With HSE06, we obtain for the N_O defect in WFr2OCl5 (space group #107) (sublattice concentration 1/4) (remark: doubtful: it includes the strain energy of another functional's geometry) a substitution energy of 2.79 eV. With PET-MAD-S 1.6 (machine-learned potential), we obtain for the W_Nb defect in Nb4BSi (space group #124) (sublattice concentration 1/16) (remark: doubtful: the cells may differ in a second way, such as a distortion that only some of them made, so their differences needn't come from the stated change) a substitution energy of 0.04 eV. Calculations on the As_Se defect (site 1 of 3) in Sn5TeSe5 (space group #2) (sublattice concentration 1/15) with PET-MAD-S 1.6 (machine-learned potential) yield a substitution energy of 1.13 eV. Calculations on the Al_Si defect in B20 NiSi (space group #198) (sublattice concentration 1/16) with optB88-vdW (remark: doubtful: it includes the strain energy of another functional's geometry) yield a substitution energy of -1.19 eV. With HSE06, we obtain for the P_O defect (site 2 of 2) in PdSO4 (space group #15) (sublattice concentration 1/32) (remark: doubtful: it includes the strain energy of another functional's geometry) a substitution energy of 3.35 eV. With LDA, we obtain for the In_Al defect (site 1 of 2) in AlGa3N3As (space group #8) (sublattice concentration 1/4) (remark: doubtful: it includes the strain energy of another functional's geometry) a substitution energy of 2.43 eV. With MACE-MPA-0 (machine-learned potential), we obtain for Bi substituting for Ca (site 1 of 3) in SrCa5O6 (space group C2/m) (1 in 15) a substitution energy of 4.39 eV. Calculations on the Ge_Te defect (3-fold site) in SnSb2Te4 (space group #166) (sublattice concentration 1/16) with LDA (remark: doubtful: it includes the strain energy of another functional's geometry) yield a substitution energy of 0.78 eV. With PET-OMat-S (machine-learned potential), we obtain for the Ge_Si defect in RhTi2Si2 (space group #127) (sublattice concentration 1/12) a substitution energy of 0.62 eV. Calculations on the Si_S defect in zinc blende ZnS (space group #216) (sublattice concentration 1/16) with BEEF-vdW yield a substitution energy of 4.63 eV. With SevenNet-0 (machine-learned potential), we obtain for the In_Pd defect (next to 4 Ca and 8 Pd) in Pd6TaCa (space group #123) (sublattice concentration 1/24) a substitution energy of 0.25 eV. Calculations on the C_Si defect in hexagonal WSi2 (sublattice concentration 1/18) with r2SCAN-L (remark: doubtful: it includes the strain energy of another functional's geometry) yield a substitution energy of 3.36 eV. With optB88-vdW, we obtain for Zn substituting for Ga (site 4 of 4) in Ga4Al3N7 (space group Cm) (1 in 8) (remark: doubtful: it includes the strain energy of another functional's geometry) a substitution energy of 2.34 eV. With HSE06, we obtain for the C_N defect in Zr4ScN4 (space group #87) (sublattice concentration 1/16) a substitution energy of 1.43 eV. With HSE06, we obtain for Au substituting for Hg (site 1 of 2) in MgCd3Hg2S6 (space group Cm) (1 in 6) (remark: doubtful: it includes the strain energy of another functional's geometry) a substitution energy of 1.68 eV. Calculations on Sc substituting for Ta in TaSi2 (space group P3112) (1 in 9) with r²SCAN yield a substitution energy of 0.19 eV.